Computed values

When iridium-193 Mössbauer spectra of InIrCl6 in C2, #5 is calculated with r2SCAN+rVV10, the quadrupole splitting (Ir) is -0.16 mm/s, the field gradient Vzz (Ir) is -1.03 ×10²¹ V/m² and the field gradient's asymmetry (Ir) is 0.27. We ran r²SCAN on gold-197 Mössbauer spectra of ScCuAu2 in Pmmn, #59 and found that its quadrupole splitting (Au) is 0.47 mm/s, its field gradient Vzz (Au) is 4.38 ×10²¹ V/m² and its field gradient's asymmetry (Au) is 0.08. We ran r²SCAN on gold-197 Mössbauer spectra of Ti2CoIr2AuAl2 in P-4m2, #115 and found that its quadrupole splitting (Au) is 0.51 mm/s, its field gradient Vzz (Au) is 4.77 ×10²¹ V/m² and its field gradient's asymmetry (Au) is 0.00. When iridium-193 Mössbauer spectra of RhIrIn4 in P4/mmm, #123 is calculated with r²SCAN, the quadrupole splitting (Ir) is -0.10 mm/s, the field gradient Vzz (Ir) is -0.64 ×10²¹ V/m² and the field gradient's asymmetry (Ir) is 0.00. We ran r2SCAN+rVV10 on gold-197 Mössbauer spectra of NaAu3HfTe4 in P-43m, #215 and found that its quadrupole splitting (Au) is -0.97 mm/s, its field gradient Vzz (Au) is -9.15 ×10²¹ V/m² and its field gradient's asymmetry (Au) is 0.00. We ran r²SCAN on iridium-193 Mössbauer spectra of Mg2RhIr2Zn5 in P4/mbm, #127 and found that its quadrupole splitting (Ir) is -1.56 mm/s, its field gradient Vzz (Ir) is -9.36 ×10²¹ V/m² and its field gradient's asymmetry (Ir) is 0.70. We ran r²SCAN on iridium-193 Mössbauer spectra of Rh4IrZn in Pmmm, #47 and found that its quadrupole splitting (Ir) is 0.13 mm/s, its field gradient Vzz (Ir) is 0.83 ×10²¹ V/m² and its field gradient's asymmetry (Ir) is 0.50. When iridium-193 Mössbauer spectra of Cu6IrO8Cl in Fm-3m, #225 is calculated with r²SCAN, the quadrupole splitting (Ir) is 0.20 mm/s, the field gradient Vzz (Ir) is 1.32 ×10²¹ V/m² and the field gradient's asymmetry (Ir) is 0.00. When gold-197 Mössbauer spectra of Ti2NbAuC in P4/mmm, #123 is calculated with r²SCAN, the quadrupole splitting (Au) is 0.66 mm/s, the field gradient Vzz (Au) is 6.21 ×10²¹ V/m² and the field gradient's asymmetry (Au) is 0.00. We ran r²SCAN on the 193Ir Mössbauer spectrum of BaIrZn2 in Cmcm and found that its quadrupole splitting (Ir) is 3.42 mm/s, its field gradient Vzz (Ir) is 22.1 ×10²¹ V/m² and its field gradient's asymmetry (Ir) is 0.17. When gold-197 Mössbauer spectra of Pd2AuSe3 in P-3m1, #164 is calculated with r²SCAN, the quadrupole splitting (Au) is -0.70 mm/s, the field gradient Vzz (Au) is -6.65 ×10²¹ V/m² and the field gradient's asymmetry (Au) is 0.00. When gold-197 Mössbauer spectra of Cs2NaAuBr6 in I4/mmm, #139 is calculated with r2SCAN+rVV10, the quadrupole splitting (Au) is -1.63 mm/s, the field gradient Vzz (Au) is -15.4 ×10²¹ V/m² and the field gradient's asymmetry (Au) is 0.00. We ran r²SCAN on iridium-193 Mössbauer spectra of Ca2IrAu in P4/mmm, #123 and found that its quadrupole splitting (Ir) is 2.10 mm/s, its field gradient Vzz (Ir) is 13.6 ×10²¹ V/m² and its field gradient's asymmetry (Ir) is 0.00. We ran r²SCAN on the 197Au Mössbauer spectrum of PdAu2Zn6 in C2/m and found that its quadrupole splitting (Au) is -1.03 mm/s, its field gradient Vzz (Au) is -9.51 ×10²¹ V/m² and its field gradient's asymmetry (Au) is 0.33. We ran r²SCAN on gold-197 Mössbauer spectra of BaMg9Au2 in I41/amd, #141 and found that its quadrupole splitting (Au) is 1.03 mm/s, its field gradient Vzz (Au) is 8.72 ×10²¹ V/m² and its field gradient's asymmetry (Au) is 0.84. We ran r²SCAN on iridium-193 Mössbauer spectra of Ni2IrPdSi2 in P4mm, #99 and found that its quadrupole splitting (Ir) is -2.42 mm/s, its field gradient Vzz (Ir) is -15.7 ×10²¹ V/m² and its field gradient's asymmetry (Ir) is 0.00. When iridium-193 Mössbauer spectra of FrIrO3 in P63/mmc, #194 is calculated with r²SCAN, the quadrupole splitting (Ir) is 0.64 mm/s, the field gradient Vzz (Ir) is 4.15 ×10²¹ V/m² and the field gradient's asymmetry (Ir) is 0.00. We ran r²SCAN on iridium-193 Mössbauer spectra of FeIr4Ga3 in P4/mmm, #123 and found that its quadrupole splitting (Ir) is 0.42 mm/s, its field gradient Vzz (Ir) is 2.69 ×10²¹ V/m² and its field gradient's asymmetry (Ir) is 0.36. When gold-197 Mössbauer spectra of NbAuZn4 in P6/mmm, #191 is calculated with r²SCAN, the quadrupole splitting (Au) is -2.91 mm/s, the field gradient Vzz (Au) is -27.5 ×10²¹ V/m² and the field gradient's asymmetry (Au) is 0.00. When gold-197 Mössbauer spectra of CuAuF6 in P21/c, #14 is calculated with r²SCAN, the quadrupole splitting (Au) is -1.29 mm/s, the field gradient Vzz (Au) is -12.1 ×10²¹ V/m² and the field gradient's asymmetry (Au) is 0.14. When gold-197 Mössbauer spectra of PdPtAuTe4 in Imma, #74 is calculated with r2SCAN+rVV10, the quadrupole splitting (Au) is 0.18 mm/s, the field gradient Vzz (Au) is 1.63 ×10²¹ V/m² and the field gradient's asymmetry (Au) is 0.65. When iridium-193 Mössbauer spectra of Ti5Fe4Ir in P4/mmm, #123 is calculated with r²SCAN, the quadrupole splitting (Ir) is -0.73 mm/s, the field gradient Vzz (Ir) is -4.74 ×10²¹ V/m² and the field gradient's asymmetry (Ir) is 0.00. When the 193Ir Mössbauer spectrum of ZrIrZn2 in Pmmn is calculated with r²SCAN, the quadrupole splitting (Ir) is -1.32 mm/s, the field gradient Vzz (Ir) is -8.35 ×10²¹ V/m² and the field gradient's asymmetry (Ir) is 0.40. We ran r²SCAN on iridium-193 Mössbauer spectra of MgIr2Si in P4/mmm, #123 and found that its quadrupole splitting (Ir) is 1.31 mm/s, its field gradient Vzz (Ir) is 8.48 ×10²¹ V/m² and its field gradient's asymmetry (Ir) is 0.00.